surface reaction Ir(hfac)(CO)2* -> Ir(CF3C(O)CC(CF3)O)(CO)2* + H* over the (211) facet of Ir precovered with 7.7 NH per nm², 1.82 nm² cell, hfac: hexafluoroacetylacetonate / rev-vdW-DF2 (remark: this method missed its lab check on clean surfaces' barriers; an adsorbed state may be short-lived; it may split as it lands; the barrier may be far too high, as the path may not begin at the reactant's lowest pose) / activation energy from the adsorbed reactant: 1.46 eV
Mo(PF3)5* → Mo(PF3)4* + PF3* on Si-terminated Mo5Si3(110) / rev-vdW-DF2 (remark: this method missed its lab check) / activation energy from the adsorbed reactant: 0.54 eV
reaction Ru(CH2CHCHCH2)(PhEt)* → Ru(CH2CHCHCH2)* + PhEt* on Ru(0001) precovered with 3.8 NH per nm², 1.59 nm² cell, PhEt: ethylbenzene / optB88-vdW//rev-vdW-DF2 (remark: the same calculation in rev-vdW-DF2 missed its lab check on clean surfaces' barriers; a bond is so stretched that an adsorbate may be little more than its pieces) / activation energy from the adsorbed reactant: 0.25 eV
reaction Rh(hfac)(CO)2* → Rh(CO)2* + hfac* on Rh(211) precovered with 5.6 CH3 per nm², 1.78 nm² cell, hfac: hexafluoroacetylacetonate / r2SCAN+rVV10//rev-vdW-DF2 (remark: the same calculation in rev-vdW-DF2 missed its lab check on clean surfaces' barriers; a lower path may have been missed; only an estimate, as no saddle converged; the slab's lower magnetic state isn't used; DFT didn't follow the whole path) / activation energy from the adsorbed reactant: 0.61 eV / apparent activation energy relative to the gas-phase reactant: -2.05 eV